{"compound": "gas-phase dissociation Fe(CO)3(NMe3) → Fe(CO)2(NMe3) + CO", "method": "B2GP-PLYP-D3(BJ)//ωB97X-D3(BJ)", "remark": "not checked against measurements; spin-contaminated", "bond dissociation energy (BDE) at 0 K [eV]": 1.99}
{"compound": "loss of OH from H3PO3 to give HOPHO in the gas phase", "system": "parent molecule: phosphonic acid", "method": "r2SCAN-D4//ωB97X-D3(BJ)", "remark": "not checked against measurements", "bond dissociation energy (BDE) at 0 K [eV]": 4.81}
{"compound": "removal of one hydrogen atom from an isolated ZrH3Cl molecule to leave ZrH2Cl", "method": "r2SCAN-D4//ωB97X-D3(BJ)", "remark": "not checked against measurements; a structure keeps a stray imaginary mode", "bond dissociation energy (BDE) at 0 K [eV]": 2.97}
{"compound": "gas-phase dissociation 1-C6H12 → CH3CH2CHCH2CHCH2 + H", "system": "parent molecule: 1-hexene", "method": "ωB97M-V//ωB97X-D3(BJ)", "remark": "not checked against measurements", "bond dissociation energy (BDE) at 0 K [eV]": 4.20}
{"compound": "the gas-phase dissociation IrOCl4 → IrCl4 + O", "method": "CCSD(T)//ωB97X-D3(BJ)", "remark": "not checked against measurements; some of this molecule's thresholds have a large triples correction", "bond dissociation energy (BDE) at 0 K [eV]": 3.12}
{"compound": "removal of one hydrogen atom from an isolated HfHCl molecule to leave HfCl", "method": "r2SCAN-D4//ωB97X-D3(BJ)", "remark": "not checked against measurements", "bond dissociation energy (BDE) at 0 K [eV]": 3.01}
{"compound": "loss of NH2 from P(NH2)3 to give P(NH2)2 in the gas phase", "method": "CCSD(T)//ωB97X-D3(BJ)", "remark": "not checked against measurements", "bond dissociation energy (BDE) at 0 K [eV]": 3.51}
{"compound": "removal of one bromine atom from an isolated NbOBr molecule to leave NbO", "method": "PBE0-D3(BJ)//ωB97X-D3(BJ)", "remark": "not checked against measurements", "bond dissociation energy (BDE) at 0 K [eV]": 3.81}